First-principles data

r2SCAN predicts that yttrium orthoscandate [P3m1] (1/1 superlattice) has a harmonic mean of the directional hole effective masses of 0.925 m₀.